Calculated properties

Formula  Symmetry  Method  Result
Ag1 Fr2 I5  Fmmm, no. 69  r2SCAN+rVV10  nearest neighbours (Ag–I) 2.65 Å; nearest neighbours (I–I) 2.98 Å; nearest neighbours (Fr–I) 3.91 Å
Br1 I1 S2 Zr1  P-1, no. 2  r2SCAN+rVV10  nearest neighbours (S–S) 2.06 Å; nearest neighbours (Zr–S) 2.59 Å; nearest neighbours (Zr–Br) 2.71 Å; nearest neighbours (Zr–I) 2.95 Å
K2 O6 Pu1 Tm1  Fm-3m, no. 225  r²SCAN  nearest neighbours (Pu–O) 2.00 Å; nearest neighbours (Tm–O) 2.20 Å; nearest neighbours (K–O) 2.97 Å
Cu2 Ga1 Mn1  Fm-3m, no. 225  r²SCAN  nearest neighbours (Cu–Ga) 2.56 Å; nearest neighbours (Cu–Mn) 2.56 Å
C8H5BrCl3N3  P21/m  r2SCAN+rVV10  nearest neighbours (C–H) 1.08 Å; nearest neighbours (C–N) 1.32 Å; nearest neighbours (N–N) 1.34 Å; nearest neighbours (C–C) 1.37 Å; nearest neighbours (C–Cl) 1.77 Å; nearest neighbours (C–Br) 1.86 Å
Al12 Ca1 Ir6  R-3m, no. 166  r²SCAN  nearest neighbours (Ir–Al) 2.48 Å; nearest neighbours (Ca–Al) 3.28 Å
Co2 Ni5 Rh1  Pbam, no. 55  r²SCAN  nearest neighbours (Co–Ni) 2.45 Å; nearest neighbours (Ni–Ni) 2.46 Å; nearest neighbours (Co–Rh) 2.51 Å
Er2 O6 W1  P2/c, no. 13  r²SCAN  nearest neighbours (W–O) 1.84 Å; nearest neighbours (Er–O) 2.22 Å